Compound, Theory, Nearest Cu neighbor distance in the transition-state geometry of the most favorable hop [angstrom], Vertical distance above the clean surface's outermost atom at the saddle of the minimum-barrier hop [angstrom], net Bader charge at the saddle point of the lowest-energy hopping path [e], "abs(ms) of the adatom from Hirshfeld partitioning, saddle point of the lowest-barrier hop [Bohr magnetons]"
single Ga adatom on the Cu(100) surface, r2SCAN+rVV10, 2.36, 1.95, 0.28, 0.00